When tetragonal Co1 Si3 Y1 in I4mm, tetragonal is calculated with r²SCAN, the bulk modulus B is 132 GPa.